| formula | symmetry | case | method | result | measured |
|---|---|---|---|---|---|
| NbMoWAl | #123 | superlattice with a 2 + 2 repeat | PBEsol | calculated electronic band gap 0.00 eV | - |
| SnSe₂ | #122 | - | PBEsol+D3(BJ) | CBM effective mass 0.25 m_0 | SnSe2 (trigonal, P-3m1): electron mass = 2.9 m_e (density-of-states) |
| TiPtIn | #194 | - | HSE06 | calculated electronic band gap 0.00 eV | - |
| ThPbS₃ | #11 | - | r2SCAN | formation energy per atom -1.62 eV per atom | - |